Computed values

At the DFT-r2SCAN level, P at the Σ11 (332)[1-10] symmetric tilt grain boundary in bcc Mo (most stable interstitial site, one solute atom per 0.93 nm²) (remark: this method missed its lab check) shows an E_seg vs. substitutional solute in bulk Mo (E_seg < 0: segregation favored) of -1.43 eV.
According to DFT-PBEsol, Cu at the Mo(110)/Ru(0001) coincidence interface (one solute atom per 1.05 nm², with Ru strained 3% and 0.9% to fit a 15:16 surface-cell match at 24.7° rotation) (remark: not checked against measurements; an idealized interface, with no sites tried inside the Ru) has a solute binding energy at the most stable site relative to a substitutional site in bulk Mo, negative if bound of -0.61 eV.
At the DFT-r2SCAN level, Cl at the coincidence interface of Mo(110) with TiN(001) (substituting on the most open Mo site, one solute atom per 0.84 nm², matched at 12:10 surface cells, rotated by 26.2°, TiN strained by -1.9% and -4.1%) (remark: not checked against measurements; an idealized interface, with no sites tried inside the TiN) shows an E_seg vs. substitutional solute in bulk Mo (E_seg < 0: segregation favored) of -2.69 eV.
At the RPBE level, Nb at the coincidence interface of Mo(110) with Si-terminated 3C-SiC(111) (one solute atom per 0.84 nm², matched at 6:5 surface cells, rotated by 19.5°, SiC strained by 2.3% and 0.2%) (remark: not checked against measurements; an idealized interface, with no sites tried inside the SiC) shows a solute binding energy at the most stable site relative to a substitutional site in bulk Mo, negative if bound of -0.25 eV.